Calculated properties

In4As3PS4 (Cm, No. 8) | r2SCAN | cell volume per atom 21.8 Å³ per atom
AuAg3 (C2/m, No. 12) | r2SCAN | cell volume per atom 17.3 Å³ per atom
Fe3Co2Ni (P3m1, No. 156) | MEAM (force field) (remark: not the ground state) | cell volume per atom 11.4 Å³ per atom
Au5Ag6Sn (Immm) | r2SCAN | cell volume per atom 17.8 Å³ per atom
TiNb2CN2 (I4/mmm) | r2SCAN | cell volume per atom 10.6 Å³ per atom
YZn2Ga (P63/mmc, No. 194) | PET-OMat-S (machine-learned potential) | cell volume per atom 19.1 Å³ per atom
MgCd2Se3 (Cc) | HSE06 | cell volume per atom 28.1 Å³ per atom
GaGeS3 (P-31m, No. 162) | PET-MAD-S 1.6+D3(BJ) (machine-learned potential) | cell volume per atom 20.3 Å³ per atom
Fe7Ni2 (P-3m1, No. 164) | PBEsol | cell volume per atom 11.1 Å³ per atom
Ba2Bi2LiAgS2Se4 (Amm2, No. 38) | PBEsol | cell volume per atom 25.5 Å³ per atom
Ag5RhCo6Al4 (Fmm2, No. 42) | r2SCAN (remark: doubtful: it relaxed to a cell whose proportions differ from the given one's by over 8%) | cell volume per atom 13.8 Å³ per atom
Fe6PdPt3Ni4 (P1, No. 1) | MACE-MPA-0 (machine-learned potential) | cell volume per atom 13.0 Å³ per atom
Ti4NiCu (P4/mmm) | MACE-MPA-0 (machine-learned potential) | cell volume per atom 15.1 Å³ per atom
Pt3NiAl4 (P4/mmm, No. 123) | r2SCAN | cell volume per atom 13.8 Å³ per atom
TiTaSb (I4/mmm, No. 139) | r2SCAN | cell volume per atom 19.4 Å³ per atom
Sc6ZnBi2 (P-62m, No. 189) | SevenNet-l3i5 (machine-learned potential) | cell volume per atom 23.9 Å³ per atom